Calculations on HgZn4Te4S (space group I-4, no. 82) with DFT-PBEsol yield a maximum phonon frequency at Γ (simulation cell) of 282.7 cm-1, an E_mix (ref. HgZn4S5 and HgZn4Te5, both I-4) of 11.88 meV atom⁻¹ and an orientationally averaged effective hole mass (harmonic average) of 0.187 m0.

With DFT-HSE06, we obtain for Nb2MoAu2 (space group I4/mmm, no. 139) a computed electronic band gap of 0.00 eV.

With DFT-r2SCAN, we obtain for AuInSb2 (space group P4/mmm, no. 123) a formation energy per atom of 0.18 eV per atom.

With rVV10, we obtain for Cr2RhAu5 (space group I4/mmm, no. 139) a total magnetic moment per atom of 1.01 μB per atom.